Within LDA, Al1 Co1 Cr2 Y2 (C2/m) (remark: doubtful: it includes the strain energy of another functional's geometry) is found to have an energy of mixing ΔE_mix (reference states: Y₂Cr₃Al and Y₂Co₃Al, both in space group R3̄m) of 7.248 meV/atom.